| Crystal | Symmetry | Method | Energy above the ground-state hull [meV atom⁻¹] | Cohesive energy [eV atom⁻¹] | Density ρ [g/cm³] |
|---|---|---|---|---|---|
| Cs2MnZrS4 | Fddd | r²SCAN+rVV10 | 83 | 4.45 | 3.41 |